With BEEF-vdW, we obtain for Ru2Te3 (R-3) a formation energy of -0.08 eV atom⁻¹.

With r2SCAN meta-GGA, we obtain for hexagonal InSc2Se(11-20) (#194) (film 9.1 angstroms in thickness) a calculated E_gap of 0.00 eV.

Calculations on monoclinic Ni8PtCo2(100) (#12) (film 12.3 angstroms in thickness) with DFT (PBEsol) yield a work function of 4.60 eV.

Calculations on trigonal Cd3STe2(11-20) (#156) (film 6.6 angstroms in thickness) with HISS yield a calculated direct gap Eg,dir of 2.635 eV.

Calculations on trigonal ZrHfO (#156) with r2SCAN meta-GGA yield a lattice parameter a of 3.233 Å, a lattice parameter c of 5.174 Å, a theoretical density of 10.13 g/cm^3, a ⟨dNN⟩ of 2.302 Å and a minimum atomic pair distance r_min of 2.283 Å.

With BLYP, we obtain for the point defect Ta_Ti in LiNbO3-type TiMgO3 (#161) (substitution level 1/8) a total spin magnetic moment of the cell of 0.996 μB and a maximum local spin moment of 0.166 μB.

With PET-OMAD-S (machine-learned potential), we obtain for monoclinic V3Ti2C4 (#12) (remark: without LO-TO splitting) a highest Γ-point phonon frequency of 736 cm⁻¹.

With AM05, we obtain for tetragonal Tl2MgSiSe4 (#121) a harmonic average of the effective mass of holes over crystal directions of 0.578 m_e.

With r2SCAN+D3(BJ), we obtain for the point defect C_i× in orthorhombic PdCa3Ge3 (#63) (cell size N_atoms = 28) an electronic DOS in a window of about ±0.4 eV centered on the Fermi energy of 0.296 states/eV per atom.

Calculations on monoclinic ordered Y3Ag2Al0.5Ga0.5 (#12) with HISS yield a calculated E_gap of 0.00 eV.

Calculations on Ni substituting for Co in CoSi4 (I4/mmm) (1 in 5) with AM05 (remark: doubtful: it includes the strain energy of another functional's geometry) yield a substitutional energy of 0.80 eV.

With r2SCAN meta-GGA, we obtain for the point defect Bi_Mg in orthorhombic SnCuMgS4 (#74) (substitution level 1/4) a lattice parameter a of 7.346 Å, a cell parameter along the b axis of 7.449 Å, a lattice parameter c of 10.44 Å, a mean dopant-site bond length (CN = 6) of 2.677 Å and a relative change in volume per atom of 2.835 %.